Calculated properties

CuIn3P2S2 in P-4m2, electrons by HSE06+SOC → Seebeck coefficient S at T = 600 K and doping concentration 1e+18 cm⁻³ -310 uV/K, Seebeck coefficient S at T = 600 K and doping concentration 1e+19 cm⁻³ -138 uV/K, Seebeck coefficient S at T = 600 K and doping concentration 1e+20 cm⁻³ -44 uV/K
CdCu2GeTe2S2 in C2, no. 5, conduction-band electrons by r2SCAN+SOC (remark: The undoped crystal's own electrons and holes change the coefficient by 10 μV/K or more up to 10¹⁸ per cm³ at 600 K and up to 10¹⁹ at 900 K, and the second set's often at heavier doping and lower temperature too. Those values hang on the gap, and on giving electrons and holes the same relaxation time. r2SCAN usually makes a gap too narrow. HSE06 gives these bands a gap of 0.97 eV) → Seebeck coefficient S at T = 600 K and doping concentration 1e+18 cm⁻³ -302 uV/K, Seebeck coefficient S at T = 600 K and doping concentration 1e+19 cm⁻³ -186 uV/K, Seebeck coefficient S at T = 600 K and doping concentration 1e+20 cm⁻³ -117 uV/K
Ta3Ru5B2 in P4/mbm, holes by HSE06+SOC → Seebeck coefficient S at T = 600 K and doping concentration 1e+18 cm⁻³ -9 uV/K, Seebeck coefficient S at T = 600 K and doping concentration 1e+19 cm⁻³ -9 uV/K, Seebeck coefficient S at T = 600 K and doping concentration 1e+20 cm⁻³ -10 uV/K, Seebeck coefficient S at T = 600 K and doping concentration 1e+21 cm⁻³ -9 uV/K
HoAgTe2 in P-421m, electrons by r2SCAN+SOC (remark: The undoped crystal's own electrons and holes change the coefficient by 10 μV/K or more up to 10¹⁸ per cm³ at 900 K, and the second set's often at heavier doping and lower temperature too. Those values hang on the gap, and on giving electrons and holes the same relaxation time. r2SCAN usually makes a gap too narrow. In the DFT code and without spin-orbit coupling, HSE06 gives these bands a gap of 1.42 eV) → Seebeck coefficient S at T = 600 K and doping concentration 1e+18 cm⁻³ -597 uV/K, Seebeck coefficient S at T = 600 K and doping concentration 1e+19 cm⁻³ -401 uV/K, Seebeck coefficient S at T = 600 K and doping concentration 1e+20 cm⁻³ -221 uV/K, Seebeck coefficient S at T = 600 K and doping concentration 1e+21 cm⁻³ -93 uV/K
Mo2GaLiO8 in P-1, no. 2, hole carriers by HSE06+SOC (remark: The holes are so heavy that they may hop rather than move in bands, which the calculation assumes) → Seebeck coefficient S at T = 600 K and doping concentration 1e+18 cm⁻³ 831 uV/K, Seebeck coefficient S at T = 600 K and doping concentration 1e+19 cm⁻³ 633 uV/K, Seebeck coefficient S at T = 600 K and doping concentration 1e+20 cm⁻³ 435 uV/K, Seebeck coefficient S at T = 600 K and doping concentration 1e+21 cm⁻³ 240 uV/K
SrBa2O3 in Fddd, no. 70, hole carriers by HSE06+SOC → Seebeck coefficient S at T = 600 K and doping concentration 1e+18 cm⁻³ 775 uV/K, Seebeck coefficient S at T = 600 K and doping concentration 1e+19 cm⁻³ 577 uV/K, Seebeck coefficient S at T = 600 K and doping concentration 1e+20 cm⁻³ 378 uV/K, Seebeck coefficient S at T = 600 K and doping concentration 1e+21 cm⁻³ 179 uV/K
Mg3HgS4 in Pmn21, electrons by r2SCAN+SOC → Seebeck coefficient S at T = 600 K and doping concentration 1e+18 cm⁻³ -432 uV/K, Seebeck coefficient S at T = 600 K and doping concentration 1e+19 cm⁻³ -240 uV/K, Seebeck coefficient S at T = 600 K and doping concentration 1e+20 cm⁻³ -87 uV/K
W2Ba3O9 in R-3c, no. 167, conduction-band electrons by r2SCAN+SOC (remark: The electrons are so heavy that they may hop rather than move in bands, which the calculation assumes) → Seebeck coefficient S at T = 600 K and doping concentration 1e+18 cm⁻³ -774 uV/K, Seebeck coefficient S at T = 600 K and doping concentration 1e+19 cm⁻³ -576 uV/K, Seebeck coefficient S at T = 600 K and doping concentration 1e+20 cm⁻³ -377 uV/K, Seebeck coefficient S at T = 600 K and doping concentration 1e+21 cm⁻³ -176 uV/K
ScAgBaS3 in P21/m, no. 11, conduction-band electrons by r2SCAN+SOC (remark: The undoped crystal's own electrons and holes change the coefficient by 10 μV/K or more up to 10¹⁸ per cm³ at 900 K, and the second set's often at heavier doping and lower temperature too. Those values hang on the gap, and on giving electrons and holes the same relaxation time. r2SCAN usually makes a gap too narrow. HSE06 gives these bands a gap of 1.66 eV) → Seebeck coefficient S at T = 600 K and doping concentration 1e+18 cm⁻³ -546 uV/K, Seebeck coefficient S at T = 600 K and doping concentration 1e+19 cm⁻³ -349 uV/K, Seebeck coefficient S at T = 600 K and doping concentration 1e+20 cm⁻³ -164 uV/K, Seebeck coefficient S at T = 600 K and doping concentration 1e+21 cm⁻³ -41 uV/K
La2SrSe4 in I-42d, no. 122, conduction-band electrons by r2SCAN+SOC → Seebeck coefficient S at T = 600 K and doping concentration 1e+18 cm⁻³ -669 uV/K, Seebeck coefficient S at T = 600 K and doping concentration 1e+19 cm⁻³ -473 uV/K, Seebeck coefficient S at T = 600 K and doping concentration 1e+20 cm⁻³ -292 uV/K, Seebeck coefficient S at T = 600 K and doping concentration 1e+21 cm⁻³ -151 uV/K
TiK2S3 in C2/c, no. 15, hole carriers by HSE06+SOC → Seebeck coefficient S at T = 600 K and doping concentration 1e+18 cm⁻³ 669 uV/K, Seebeck coefficient S at T = 600 K and doping concentration 1e+19 cm⁻³ 471 uV/K, Seebeck coefficient S at T = 600 K and doping concentration 1e+20 cm⁻³ 275 uV/K, Seebeck coefficient S at T = 600 K and doping concentration 1e+21 cm⁻³ 95 uV/K
SiP2Se6 in R3, no. 146, conduction-band electrons by HSE06+SOC → Seebeck coefficient S at T = 600 K and doping concentration 1e+18 cm⁻³ -417 uV/K, Seebeck coefficient S at T = 600 K and doping concentration 1e+19 cm⁻³ -228 uV/K, Seebeck coefficient S at T = 600 K and doping concentration 1e+20 cm⁻³ -99 uV/K, Seebeck coefficient S at T = 600 K and doping concentration 1e+21 cm⁻³ -96 uV/K
orthorhombic BaF2 in Pnma, no. 62, hole carriers by r2SCAN+SOC (remark: The holes are so heavy that they may hop rather than move in bands, which the calculation assumes) → Seebeck coefficient S at T = 600 K and doping concentration 1e+18 cm⁻³ 858 uV/K, Seebeck coefficient S at T = 600 K and doping concentration 1e+19 cm⁻³ 660 uV/K, Seebeck coefficient S at T = 600 K and doping concentration 1e+20 cm⁻³ 462 uV/K, Seebeck coefficient S at T = 600 K and doping concentration 1e+21 cm⁻³ 266 uV/K
SmNaSe2 in R-3m, no. 166, hole carriers by r2SCAN+SOC → Seebeck coefficient S at T = 600 K and doping concentration 1e+18 cm⁻³ 645 uV/K, Seebeck coefficient S at T = 600 K and doping concentration 1e+19 cm⁻³ 448 uV/K, Seebeck coefficient S at T = 600 K and doping concentration 1e+20 cm⁻³ 258 uV/K, Seebeck coefficient S at T = 600 K and doping concentration 1e+21 cm⁻³ 94 uV/K
LiC5H3O2N4·2H2O in P1, no. 1, hole carriers by HSE06+SOC (remark: The holes are so heavy that they may hop rather than move in bands, which the calculation assumes) → Seebeck coefficient S at T = 600 K and doping concentration 1e+18 cm⁻³ 774 uV/K, Seebeck coefficient S at T = 600 K and doping concentration 1e+19 cm⁻³ 575 uV/K, Seebeck coefficient S at T = 600 K and doping concentration 1e+20 cm⁻³ 377 uV/K, Seebeck coefficient S at T = 600 K and doping concentration 1e+21 cm⁻³ 176 uV/K
Ba2SrS3 in P-3m1, electrons by r2SCAN+SOC → Seebeck coefficient S at T = 600 K and doping concentration 1e+18 cm⁻³ -593 uV/K, Seebeck coefficient S at T = 600 K and doping concentration 1e+19 cm⁻³ -395 uV/K, Seebeck coefficient S at T = 600 K and doping concentration 1e+20 cm⁻³ -205 uV/K, Seebeck coefficient S at T = 600 K and doping concentration 1e+21 cm⁻³ -62 uV/K